First-principles data

GGA-PBEsol gives tetragonal ZrNi₂Al₅(100) (I4/mmm) (10.0 Å film) an E_surf of 1.94 J/m².
rev-vdW-DF2 predicts that trigonal Pd₂Ga₂Al(0001) (P3̄m1) (10.3 Å film) (remark: doubtful: it includes the strain energy of another functional's geometry) has an E_surf of 1.30 J/m².
GGA-PBEsol predicts that rhombohedral K₄PdAs₂(0001) (R3̄m) (9.2 Å film) has an E_surf of 0.15 J/m².
MACE-MPA-0 (machine-learned potential) gives rhombohedral Hf₃RhS₆(112̄0) (R3̄) (6.1 Å film) an E_surf of 0.55 J/m².